Calculated properties

compound & symmetry & case & method & remark & result & measured \\
\hline
intermetallic ScCuAl2 & No. 12 & - & WC & - & DOS within ~0.4 eV of E_F 0.521 states/eV per atom & - \\
CuInSSe & I212121 & - & r2SCAN meta-GGA & - & lattice constant a 5.653 Å; length of lattice vector b 5.662 Å; lattice constant c 11.41 Å; mass per unit volume 5.263 g cm⁻³; mean NN distance 2.386 Å & - \\
Sc4SiGeS2 & No. 119 & - & r2SCAN meta-GGA & - & resistivity ρ at 300 K 24.7 μΩ·cm & - \\
lutetium (Lu) & No. 194 & +3% isotropic strain within the (11-20) plane & r2SCAN meta-GGA & - & lattice constant a 3.570 Å; lattice constant c 5.614 Å; mass per unit volume 9.602 g cm⁻³; mean NN distance 3.448 Å; d_min(Lu–first shell) 3.448 Å; longest Lu–X distance (X = first-shell neighbor) 3.570 Å & unstrained Lu (hcp, P63/mmc): a = 3.503, c = 5.551 Å, density = 9.74 g/cm³ (298 K) \\
zirconium titanium platinum silicide (ZrTi2Pt3Si3) & No. 156 & -1% isotropic strain within the (0001) plane & r2SCAN meta-GGA & - & total energy per atom referenced to zero strain 3.540 meV per atom; mean in-plane normal stress in the tension-positive convention -3.263 GPa & - \\
ottemannite (tin sesquisulfide) & No. 62 & +0.5% [010] uniaxial strain & PET-MAD-S 1.6 (machine-learned potential) & without LO-TO splitting & top zone-centre optical mode 322 cm⁻¹ & - \\
manganese rhodium fluoride (MnRhF6) & No. 148 & - & r2SCAN meta-GGA & not the ground state & total magnetic moment per atom 0.50 μB/atom & - \\
indium telluride (In2Te) & No. 166 & pressurized to 6 GPa & DFT (PBEsol) & - & cell volume per atom 26.0 A^3/atom & - \\